Computed values

Crystal, Space group, Theory, Remark, Highest zone-center phonon frequency [cm⁻¹]
BaCaCu2P2, P-3m1, PET-MAD-S 1.6 (machine-learned potential), without LO-TO splitting, 252